Calculated properties

[DFT-PBEsol] Pb7S6Se [R-3, No. 148], neutral selenium on the sulfur site, 28-atom simulation cell, with respect to the elemental phases: defect formation energy = 0.1 eV
[DFT-r2SCAN] Pb5Se3Te2 [Immm], neutral Pb vacancy (site 3 of 3), 30-atom cell, from the pure elements: defect formation energy = 2.2 eV
[DFT-PBEsol] HfMg2O4 [I41/amd, No. 141], neutral magnesium on the hafnium site, 28-atom simulation cell, with respect to the elemental phases (remark: doubtful: two programs disagree under PBEsol): defect formation energy = 7.9 eV
[DFT-HSE06] As3Cu4GeSr2 [P-4m2, No. 115], neutral copper vacancy (site 3 of 3), 30-atom simulation cell, with respect to the elemental phases (remark: doubtful: it includes the strain energy of another functional's geometry): defect formation energy = 0.8 eV
[DFT-PBEsol] Cd3SSe2 [P63mc], neutral Cd vacancy (next to 4 Se), 48-atom cell, from the pure elements (remark: doubtful): defect formation energy = 3.2 eV
[DFT-PBEsol] Li2Se4SnSr [I-42m, No. 121], neutral strontium on the lithium site, 32-atom simulation cell, with respect to the elemental phases: defect formation energy = -0.2 eV
[PET-OMat-S (machine-learned potential)] HfN6NbTi4 [P4mm, No. 99], neutral titanium on the niobium site, 48-atom simulation cell, with respect to the elemental phases: defect formation energy = -1.9 eV
[PET-MAD-S 1.6 (machine-learned potential)] AlMgPt2 [I4/mmm, No. 139], neutral aluminum vacancy, 32-atom simulation cell, with respect to the elemental phases: defect formation energy = 2.1 eV